Q: What does DD-PBE0 on HSE06 geometries give for V_{Al}–V_{O} in θ-Al₂O₃ (C2/m) (charge +2, spin 3/2, on the Al site with 4 O at a mean 1.77 Å and the O site with 3 Al at a mean 1.83 Å, about Cs symmetry, nucleus: Al with 4 O at 1.75 to 1.80 Å, 3.39 Å from the atom with the most spin, mean of 2 alike) (remark: the ground state is unsure)?
A: The quadrupole coupling eQVzz/h of ²⁷Al is -8.61 MHz and the net spin on the atom (in its Voronoi cell) is -0.004 electrons.

Q: What does DD-PBE0 on HSE06 geometries give for N on Al's site in wurtzite AlN (P63mc) (charge -1, spin 1/2, about Cs symmetry, nucleus: Al with 4 N at 1.87 to 1.95 Å, 2.33 Å from the atom with the most spin, mean of 2 alike)?
A: The quadrupole coupling eQVzz/h of ²⁷Al is 5.07 MHz and the net spin on the atom (in its Voronoi cell) is 0.016 electrons.

Q: What does r2SCAN on HSE06 geometries give for Al_{Si}–V_{C} in 4H-SiC (P6₃mc) (4H polytype, charge 0, spin 1/2, on the hexagonal site of C and the quasi-cubic site of Si, about Cs symmetry, nucleus: Al with 3 C at 1.96 to 1.97 Å, part of the defect, 3.11 Å from the atom with the most spin)?
A: The quadrupole coupling eQVzz/h of ²⁷Al is 20.9 MHz and the net spin on the atom (in its Voronoi cell) is 0.018 electrons.